Calculated properties

r²SCAN+rVV10 run on Sm(NH2SO3)3·2H2O (space group #2), (01-1) surface plane, top layer O (out of HO), then H, H (out of HO) and O, from the bulk band edges (remark: 4f levels left out) finished: E_vac − E_VBM = 8.10 eV
r2SCAN meta-GGA run on ordered Cd0.125Zn0.875Se (space group #216), (110) surface plane, top layer CdZn3Se4, then Se, from the bulk band edges finished: E_vac − E_CBM = 4.22 eV